{"compound": "HfAuAl", "space_group": "P-6m2", "method": "r²SCAN", "elongation of the Wulff shape": 1, "flatness of the Wulff construction": 1.165, "relative area of the most exposed facet family in the Wulff construction [%]": 52, "weighted surface energy γ̄ (Wulff shape) [J/m^2]": 1.80, "formation energy of a 5 nm nanoparticle [eV per atom]": -0.344, "degree of sphericity of the equilibrium crystal habit": 0.96}
{"compound": "GaTa2", "space_group": "I4/mcm", "method": "r²SCAN", "elongation of the Wulff shape": 1, "flatness of the Wulff construction": 1.09, "relative area of the most exposed facet family in the Wulff construction [%]": 43, "weighted surface energy γ̄ (Wulff shape) [J/m^2]": 2.565, "formation energy of a 5 nm nanoparticle [eV per atom]": 0.024, "degree of sphericity of the equilibrium crystal habit": 0.97}
{"compound": "Al3CZr5", "space_group": "P6_3/mcm", "method": "r²SCAN", "elongation of the Wulff shape": 1.05, "flatness of the Wulff construction": 1, "relative area of the most exposed facet family in the Wulff construction [%]": 31.5, "weighted surface energy γ̄ (Wulff shape) [J/m^2]": 1.82, "formation energy of a 5 nm nanoparticle [eV per atom]": -0.305, "degree of sphericity of the equilibrium crystal habit": 0.97}
{"compound": "Sc5Te8", "space_group": "C2/m", "method": "r2SCAN+rVV10", "elongation of the Wulff shape": 1.11, "flatness of the Wulff construction": 1.03, "relative area of the most exposed facet family in the Wulff construction [%]": 43, "weighted surface energy γ̄ (Wulff shape) [J/m^2]": 0.538, "formation energy of a 5 nm nanoparticle [eV per atom]": -1.225, "degree of sphericity of the equilibrium crystal habit": 0.92}
{"compound": "CuNaS3Ti", "space_group": "Pnma", "method": "r²SCAN", "elongation of the Wulff shape": 1.18, "flatness of the Wulff construction": 1.09, "relative area of the most exposed facet family in the Wulff construction [%]": 28, "weighted surface energy γ̄ (Wulff shape) [J/m^2]": 0.43, "formation energy of a 5 nm nanoparticle [eV per atom]": -1.181, "degree of sphericity of the equilibrium crystal habit": 0.93}
{"compound": "Co4Ge4Zr3", "space_group": "Immm", "method": "r²SCAN", "elongation of the Wulff shape": 1, "flatness of the Wulff construction": 1.19, "relative area of the most exposed facet family in the Wulff construction [%]": 48, "weighted surface energy γ̄ (Wulff shape) [J/m^2]": 1.752, "formation energy of a 5 nm nanoparticle [eV per atom]": -0.380, "degree of sphericity of the equilibrium crystal habit": 0.94}
{"compound": "O2Sr", "space_group": "I4/mmm", "method": "r²SCAN", "elongation of the Wulff shape": 1, "flatness of the Wulff construction": 1.958, "relative area of the most exposed facet family in the Wulff construction [%]": 51, "weighted surface energy γ̄ (Wulff shape) [J/m^2]": 0.47, "formation energy of a 5 nm nanoparticle [eV per atom]": -2.023, "degree of sphericity of the equilibrium crystal habit": 0.76}
{"compound": "CaCu2P2", "space_group": "I4/mmm", "method": "r2SCAN+rVV10", "elongation of the Wulff shape": 1, "flatness of the Wulff construction": 1.65, "relative area of the most exposed facet family in the Wulff construction [%]": 91, "weighted surface energy γ̄ (Wulff shape) [J/m^2]": 0.648, "formation energy of a 5 nm nanoparticle [eV per atom]": -0.571, "degree of sphericity of the equilibrium crystal habit": 0.83}